Calculated properties

Crystal; Space group; System; Method; Remark; Result
CsAuSe₃; C2/c, No. 15; conduction-band electrons; r2SCAN+SOC; -; "Seebeck coefficient at 300 K (doping 1e+18 per cm³) -385 μV/K; Seebeck coefficient at 300 K (doping 1e+19 per cm³) -199 μV/K; Seebeck coefficient at 300 K (doping 1e+20 per cm³) -84 μV/K; Seebeck coefficient at 300 K (doping 1e+21 per cm³) -54 μV/K"
SrCuSbTe₃; P2₁/m, No. 11; conduction-band electrons; HSE06+SOC; -; "Seebeck coefficient at 300 K (doping 1e+18 per cm³) -386 μV/K; Seebeck coefficient at 300 K (doping 1e+19 per cm³) -198 μV/K; Seebeck coefficient at 300 K (doping 1e+20 per cm³) -64 μV/K; Seebeck coefficient at 300 K (doping 1e+21 per cm³) -24 μV/K"
Al₄Sb₃As; P4̄3m, No. 215; conduction-band electrons; HSE06+SOC; -; "Seebeck coefficient at 300 K (doping 1e+18 per cm³) -282 μV/K; Seebeck coefficient at 300 K (doping 1e+19 per cm³) -118 μV/K; Seebeck coefficient at 300 K (doping 1e+20 per cm³) -67 μV/K"
SiS; Cmc21; electrons; r2SCAN+SOC; The undoped crystal's own electrons and holes change the coefficient by 10 μV/K or more up to 10¹⁹ per cm³ at 600 K and up to 10¹⁹ at 900 K, and the second set's often at heavier doping and lower temperature too. Those values hang on the gap, and on giving electrons and holes the same relaxation time. r2SCAN usually makes a gap too narrow. HSE06 gives these bands a gap of 0.83 eV; "Seebeck coefficient at 300 K (doping 1e+18 per cm³) -426 μV/K; Seebeck coefficient at 300 K (doping 1e+19 per cm³) -235 μV/K; Seebeck coefficient at 300 K (doping 1e+20 per cm³) -89 μV/K"
KH₄F₅; I4₁/a, No. 88; p-type transport; r2SCAN+SOC; The holes are so heavy that they may hop rather than move in bands, which the calculation assumes; "Seebeck coefficient at 300 K (doping 1e+18 per cm³) 865 μV/K; Seebeck coefficient at 300 K (doping 1e+19 per cm³) 667 μV/K; Seebeck coefficient at 300 K (doping 1e+20 per cm³) 468 μV/K; Seebeck coefficient at 300 K (doping 1e+21 per cm³) 270 μV/K"
BaTa6O16; Amm2; electrons; r2SCAN+SOC; -; "Seebeck coefficient at 300 K (doping 1e+18 per cm³) -556 μV/K; Seebeck coefficient at 300 K (doping 1e+19 per cm³) -360 μV/K; Seebeck coefficient at 300 K (doping 1e+20 per cm³) -176 μV/K; Seebeck coefficient at 300 K (doping 1e+21 per cm³) -45 μV/K"
Li2TeO3; C2/c; electrons; HSE06+SOC; -; "Seebeck coefficient at 300 K (doping 1e+18 per cm³) -626 μV/K; Seebeck coefficient at 300 K (doping 1e+19 per cm³) -427 μV/K; Seebeck coefficient at 300 K (doping 1e+20 per cm³) -230 μV/K; Seebeck coefficient at 300 K (doping 1e+21 per cm³) -52 μV/K"
hexagonal Y₂O₃; P3̄m1, No. 164; conduction-band electrons; r2SCAN+SOC; -; "Seebeck coefficient at 300 K (doping 1e+18 per cm³) -528 μV/K; Seebeck coefficient at 300 K (doping 1e+19 per cm³) -331 μV/K; Seebeck coefficient at 300 K (doping 1e+20 per cm³) -150 μV/K; Seebeck coefficient at 300 K (doping 1e+21 per cm³) -43 μV/K"
Tm(HCO2)3; R3m; electrons; r2SCAN+SOC; -; "Seebeck coefficient at 300 K (doping 1e+18 per cm³) -586 μV/K; Seebeck coefficient at 300 K (doping 1e+19 per cm³) -389 μV/K; Seebeck coefficient at 300 K (doping 1e+20 per cm³) -200 μV/K; Seebeck coefficient at 300 K (doping 1e+21 per cm³) -62 μV/K"
BaSr₂Ti₂O₇; I4/mmm, No. 139; p-type transport; r2SCAN+SOC; -; "Seebeck coefficient at 300 K (doping 1e+18 per cm³) 617 μV/K; Seebeck coefficient at 300 K (doping 1e+19 per cm³) 420 μV/K; Seebeck coefficient at 300 K (doping 1e+20 per cm³) 232 μV/K; Seebeck coefficient at 300 K (doping 1e+21 per cm³) 112 μV/K"
RbPO₃; P2₁/c, No. 14; p-type transport; r2SCAN+SOC; The holes are so heavy that they may hop rather than move in bands, which the calculation assumes; "Seebeck coefficient at 300 K (doping 1e+18 per cm³) 756 μV/K; Seebeck coefficient at 300 K (doping 1e+19 per cm³) 558 μV/K; Seebeck coefficient at 300 K (doping 1e+20 per cm³) 360 μV/K; Seebeck coefficient at 300 K (doping 1e+21 per cm³) 165 μV/K"
Al2Se2S; Imm2; electrons; HSE06+SOC; -; "Seebeck coefficient at 300 K (doping 1e+18 per cm³) -392 μV/K; Seebeck coefficient at 300 K (doping 1e+19 per cm³) -208 μV/K; Seebeck coefficient at 300 K (doping 1e+20 per cm³) -97 μV/K; Seebeck coefficient at 300 K (doping 1e+21 per cm³) -32 μV/K"